Simulation summary

At the DFT-r2SCAN level, a Sn_Mo center (site 2 of 2) in δ-molybdenum mononitride in P63mc (dopant: Sn, 12.5%) shows a density of states within about 0.4 eV of the Fermi level of 0.451 states/eV per atom.
According to DFT-PBE, a F_O center (site 6 of 6) in ordered Hf0.25Zr0.75O2 in Pmm2 (dopant: F, 6.25%) (remark: doubtful: the moment doesn't fit the electron count, so bands are partly filled on this k-mesh) has a net spin moment of the cell of 0.576 μB and a largest spin moment on one atom of 0.108 μB.
As measured, Sb2Se3 (Pnma) has a formation enthalpy of -128.7 kJ/mol (298.15 K). According to vdW-DF-cx, antimony(III) selenide in Pnma (remark: doubtful: it includes the strain energy of another functional's geometry) has an energy of formation of -0.3 eV per atom.
According to DFT-r2SCAN, InGa2Al2AsSb4 in C2 has a volume of 29 Å³ per atom.